DFT results

At the rev-vdW-DF2 level, the sublimation 1/8 Li8(OtBu)8(s) → LiC4H9O(g) (molecular crystal, space group I-4, 1 formula unit per primitive cell) (remark: this method missed its lab check on differences between like compounds; probably too high, as the crystal has no thermal expansion or disorder; the crystal's structure is less sure, from a coarse mesh) shows a molar entropy of sublimation at T = 298 K and p = 1 bar of 192 J/(mol K).

At the r2SCAN+rVV10 on rescaled rev-vdW-DF2 geometries level, a substitutional B atom in the top layer of Ir(100) (B relaxes off the site) (remark: the same calculation in rev-vdW-DF2 missed its lab check on pure metals; the real surface reconstructs, unlike this one) shows a substitutional impurity formation energy (μ_B set by gaseous BH₃ minus 3/2 H₂, μ_Ir by bulk solid Ir) of -1.42 eV and an impurity segregation energy, E(this site) − E(same site type 3.8 Å deep) of -2.07 eV.